Computed values

Within r2SCAN+rVV10, LaSn2Bi2 (space group Cmcm) is found to have a Fermi-level DOS projected onto La 5d orbitals (per eV per La atom) of 0.46, a Fermi-level DOS projected onto La 4f orbitals (per eV per La atom) of 0.16, a Fermi-level DOS projected onto Sn 5s orbitals (per eV per Sn atom) of 0.088, a Fermi-level DOS projected onto Sn 5p orbitals (per eV per Sn atom) of 0.48, a Fermi-level DOS projected onto Bi 6s orbitals (per eV per Bi atom) of 0.030 and a Fermi-level DOS projected onto Bi 6p orbitals (per eV per Bi atom) of 0.45.
Within DFT (r2SCAN), HfNbZn2 (space group P4/mmm) is found to have a Fermi-level DOS projected onto Hf 5d orbitals (per eV per Hf atom) of 0.81, a Fermi-level DOS projected onto Nb 4d orbitals (per eV per Nb atom) of 0.87 and a Fermi-level DOS projected onto Zn 3d orbitals (per eV per Zn atom) of 0.014.
SrAu3 (space group Pmmm) was studied in DFT (r2SCAN), where its Fermi-level DOS projected onto Sr 4d orbitals (per eV per Sr atom) equals 0.24 and its Fermi-level DOS projected onto Au 5d orbitals (per eV per Au atom) equals 0.046.
Sr2Ni4GeAs3 (space group P-4m2) was studied in DFT (r2SCAN), where its Fermi-level DOS projected onto Sr 4d orbitals (per eV per Sr atom) equals 0.35, its Fermi-level DOS projected onto Ni 3d orbitals (per eV per Ni atom) equals 0.75, its Fermi-level DOS projected onto Ge 4s orbitals (per eV per Ge atom) equals 0.092, its Fermi-level DOS projected onto Ge 4p orbitals (per eV per Ge atom) equals 0.31, its Fermi-level DOS projected onto As 4s orbitals (per eV per As atom) equals 0.040 and its Fermi-level DOS projected onto As 4p orbitals (per eV per As atom) equals 0.43.
Within DFT (r2SCAN), CaMg9Zn2 (space group I41/amd) is found to have a Fermi-level DOS projected onto Ca 3d orbitals (per eV per Ca atom) of 0.58 and a Fermi-level DOS projected onto Zn 3d orbitals (per eV per Zn atom) of 0.003.
Within DFT (r2SCAN), MgCu4Ag (space group F-43m) is found to have a Fermi-level DOS projected onto Cu 3d orbitals (per eV per Cu atom) of 0.095 and a Fermi-level DOS projected onto Ag 4d orbitals (per eV per Ag atom) of 0.038.
Ti2MnAl (space group P4/mmm) was studied in DFT (r2SCAN), where its Fermi-level DOS projected onto Ti 3d orbitals (per eV per Ti atom) equals 0.50, its Fermi-level DOS projected onto Mn 3d orbitals (per eV per Mn atom) equals 0.13 and its Fermi-level DOS projected onto Al 3p orbitals (per eV per Al atom) equals 0.046.
Ni6SiAs (space group P4/mmm) was studied in DFT (r2SCAN), where its Fermi-level DOS projected onto Ni 3d orbitals (per eV per Ni atom) equals 0.50, its Fermi-level DOS projected onto Si 3p orbitals (per eV per Si atom) equals 0.18, its Fermi-level DOS projected onto As 4s orbitals (per eV per As atom) equals 0.013 and its Fermi-level DOS projected onto As 4p orbitals (per eV per As atom) equals 0.43.
YFeC (space group Imma) was studied in DFT (r2SCAN), where its Fermi-level DOS projected onto Y 4d orbitals (per eV per Y atom) equals 0.15, its Fermi-level DOS projected onto Fe 3d orbitals (per eV per Fe atom) equals 0.35 and its Fermi-level DOS projected onto C 2p orbitals (per eV per C atom) equals 0.033.
NiIrGa2 (space group P4/mmm) was studied in DFT (r2SCAN), where its Fermi-level DOS projected onto Ni 3d orbitals (per eV per Ni atom) equals 0.45, its Fermi-level DOS projected onto Ir 5d orbitals (per eV per Ir atom) equals 0.33, its Fermi-level DOS projected onto Ga 4s orbitals (per eV per Ga atom) equals 0.060 and its Fermi-level DOS projected onto Ga 4p orbitals (per eV per Ga atom) equals 0.16.
Ti5Ir6Cu (space group Immm) was studied in DFT (r2SCAN), where its Fermi-level DOS projected onto Ti 3d orbitals (per eV per Ti atom) equals 0.77, its Fermi-level DOS projected onto Ir 5d orbitals (per eV per Ir atom) equals 0.29 and its Fermi-level DOS projected onto Cu 3d orbitals (per eV per Cu atom) equals 0.16.
Fe2ZnAl3 (space group P4/mmm) was studied in DFT (r2SCAN), where its Fermi-level DOS projected onto Fe 3d orbitals (per eV per Fe atom) equals 0.70, its Fermi-level DOS projected onto Zn 3d orbitals (per eV per Zn atom) equals 0.013 and its Fermi-level DOS projected onto Al 3p orbitals (per eV per Al atom) equals 0.17.